Simulation summary

α-quartz O2Si in P3_221, C_Si-Zr_Si complex, in the q = 0 charge state; r2SCAN meta-GGA (remark: such values missed their lab check); defect-induced change in the 1s binding energy of one oxygen atom 3.2 Å from the center of the defect (initial-state model, relative to the perfect crystal): -0.31 eV; defect-induced change in the 2p binding energy of one silicon atom 3.2 Å from the center of the defect (initial-state model, relative to the perfect crystal): 0.24 eV; defect-induced change in the 2p binding energy of one silicon atom 3.5 Å from the center of the defect (initial-state model, relative to the perfect crystal): 0.23 eV; initial-state Si 2p core-level binding-energy shift relative to the perfect crystal (single atom 3.8 Å from the defect center, lower value of the 2 inequivalent sites at that distance): -0.22 eV; initial-state Si 2p core-level shift (CLS, binding-energy scale) from pristine bulk for one atom in the shell 3.8 Å from the defect center, higher in value of the shell's 2 site classes: 0.12 eV; defect-induced change in the 1s binding energy of one oxygen atom 4.1 Å from the center of the defect (initial-state model, relative to the perfect crystal): 0.12 eV
α-Al2O3 in R-3c, F on O's site next to a vacancy of Al, charge -2; r2SCAN meta-GGA (remark: such values missed their lab check); average change in oxygen 1s binding energy from its perfect-crystal value for 2 atoms 4.4 Å from the defect center (initial-state approximation): -1.89 eV; defect-induced change in the 1s binding energy of one oxygen atom 4.6 Å from the center of the defect (initial-state model, relative to the perfect crystal): -1.89 eV
monoclinic HfO2 in P21/c, interstitial B, charge -1; r2SCAN meta-GGA (remark: such values missed their lab check); initial-state O 1s core-level shift (CLS, binding-energy scale) from pristine bulk for one atom in the shell 2.9 Å from the defect center, higher in value of the shell's 2 site classes: -0.20 eV; initial-state O 1s core-level binding-energy shift relative to the perfect crystal (single atom 3.0 Å from the defect center, lower value of the 2 inequivalent sites at that distance): -0.20 eV; initial-state O 1s core-level shift (CLS, binding-energy scale) from pristine bulk for one atom in the shell 3.0 Å from the defect center, higher in value of the shell's 2 site classes: -0.05 eV; defect-induced change in the 1s binding energy of one oxygen atom 3.2 Å from the center of the defect (initial-state model, relative to the perfect crystal): -0.16 eV; defect-induced change in the 1s binding energy of one oxygen atom 4.4 Å from the center of the defect (initial-state model, relative to the perfect crystal): -0.37 eV
HfO4Zr in Pc, C_O-V_O complex, polar orthorhombic polymorph, Hf/Zr ordered on alternate (001) planes, net charge 0, on O sites with coordination shells [2 Zr at 2.03–2.16 Å + 1 Hf at 2.13 Å] and [2 Zr at 2.04–2.16 Å + 1 Hf at 2.13 Å]; r2SCAN meta-GGA (remark: such values missed their lab check); defect-induced change in the 1s binding energy of one oxygen atom 2.6 Å from the center of the defect (initial-state model, relative to the perfect crystal): -0.12 eV; defect-induced change in the 1s binding energy of one oxygen atom 2.8 Å from the center of the defect (initial-state model, relative to the perfect crystal): 0.18 eV; initial-state O 1s core-level binding-energy shift relative to the perfect crystal (single atom 2.9 Å from the defect center, lower value of the 2 inequivalent sites at that distance): -0.08 eV; initial-state O 1s core-level shift (CLS, binding-energy scale) from pristine bulk for one atom in the shell 2.9 Å from the defect center, higher in value of the shell's 2 site classes: -0.02 eV; defect-induced change in the 1s binding energy of one oxygen atom 3.0 Å from the center of the defect (initial-state model, relative to the perfect crystal): 0.16 eV; defect-induced change in the 1s binding energy of one oxygen atom 3.1 Å from the center of the defect (initial-state model, relative to the perfect crystal): 0.05 eV
baddeleyite (O2Zr), Mg_Zr-H_i complex, in the q = -1 charge state; r2SCAN meta-GGA (remark: such values missed their lab check); defect-induced change in the 1s binding energy of one oxygen atom 1.4 Å from the center of the defect (initial-state model, relative to the perfect crystal): 0.57 eV; defect-induced change in the 1s binding energy of one oxygen atom 1.6 Å from the center of the defect (initial-state model, relative to the perfect crystal): -0.50 eV; defect-induced change in the 1s binding energy of one oxygen atom 2.3 Å from the center of the defect (initial-state model, relative to the perfect crystal): -0.58 eV; defect-induced change in the 1s binding energy of one oxygen atom 2.5 Å from the center of the defect (initial-state model, relative to the perfect crystal): -0.59 eV; defect-induced change in the 1s binding energy of one oxygen atom 2.7 Å from the center of the defect (initial-state model, relative to the perfect crystal): -0.57 eV; defect-induced change in the 1s binding energy of one oxygen atom 2.9 Å from the center of the defect (initial-state model, relative to the perfect crystal): -0.64 eV
monoclinic Ga2O3, In_Ga-V_O complex, defect charge 0, 3-fold O site (O–Ga 1.84–1.94 Å) and 4-fold Ga site (Ga–O 1.84–1.87 Å); r2SCAN meta-GGA (remark: such values missed their lab check); initial-state O 1s core-level binding energy shift relative to pristine bulk for an atom 2.5 Å from the defect center (3rd highest value among 3 inequivalent site types at that distance): -0.51 eV; O 1s BE(defective) − BE(pristine), initial state only, single atom, 2nd highest value of 3 kinds of site at 2.5 Å from the defect centre: -0.43 eV; oxygen 1s initial-state core-level shift (CLS) in binding energy with respect to the pristine crystal, for the one atom with the highest value among 3 inequivalent types 2.5 Å from the center of the defect: -0.31 eV; initial-state O 1s core-level binding-energy shift relative to the perfect crystal (single atom 2.8 Å from the defect center, lower value of the 2 inequivalent sites at that distance): 0.16 eV; initial-state O 1s core-level shift (CLS, binding-energy scale) from pristine bulk for one atom in the shell 2.8 Å from the defect center, higher in value of the shell's 2 site classes: 0.34 eV; defect-induced change in the 1s binding energy of one oxygen atom 3.0 Å from the center of the defect (initial-state model, relative to the perfect crystal): 0.20 eV
GaInO4Zn in P2/m, Mg_Zn-V_Zn complex, row-ordered Ga/Zn, charge state -2; r2SCAN meta-GGA (remark: such values missed their lab check); defect-induced change in the 1s binding energy of one oxygen atom 1.4 Å from the center of the defect (initial-state model, relative to the perfect crystal): -1.59 eV; defect-induced change in the 1s binding energy of one oxygen atom 1.7 Å from the center of the defect (initial-state model, relative to the perfect crystal): -1.48 eV; mean O 1s BE shift vs. defect-free bulk in the initial-state approximation (2 atoms 2.8 Å from the defect centre, lower-valued of 2 groups at this distance): -1.44 eV; mean O 1s BE shift vs. defect-free bulk in the initial-state approximation (2 atoms 2.8 Å from the defect centre, higher-valued of 2 groups at this distance): -1.02 eV; initial-state O 1s core-level binding-energy shift relative to the perfect crystal (single atom 3.4 Å from the defect center, lower value of the 2 inequivalent sites at that distance): -1.38 eV; initial-state O 1s core-level shift (CLS, binding-energy scale) from pristine bulk for one atom in the shell 3.4 Å from the defect center, higher in value of the shell's 2 site classes: -0.84 eV